Simulation summary

C6H13ClN2 (space group Cmc21, orthorhombic), at 1 gigapascals; HSE06+D3(BJ); computed smallest direct gap: 6.288 eV
MgSn4S2Te3 (space group I4/mmm, tetragonal); r²SCANh; computed smallest direct gap: 0.624 eV
Ge2TiCl7F (space group Cm, monoclinic); HSE06; computed smallest direct gap: 2.526 eV; hole mass (harmonic mean over directions): 2.231 m_e
CHI3 (space group P63), at 8 GPa; HSE06+D3; computed smallest direct gap: 2.511 eV; hole mass (harmonic mean over directions): 0.450 m_e
Mg3Cd2ZnTe6 (space group P-4m2, tetragonal), +1% uniaxial strain parallel to [001]; HSE12s; computed smallest direct gap: 2.377 eV
RbCaRhF6 (space group F-43m, cubic); MN15-L; computed smallest direct gap: 3.023 eV
BTe3O3F15 (space group P63/m, hexagonal), under biaxial strain of +1.5% in the (0001) plane; HSE06+D3; computed smallest direct gap: 6.478 eV; energy relative to the unstrained cell: -0.245 meV/atom; mean in-plane stress, positive in tension: 0.521 GPa
SrCaCu4O4 (space group I-4m2, tetragonal), +6.75% [100]/[001] shear strain; TASK (remark: doubtful: the cells may differ in a second way, such as a distortion that only some of them made, so their differences needn't come from the stated change); computed smallest direct gap: 2.096 eV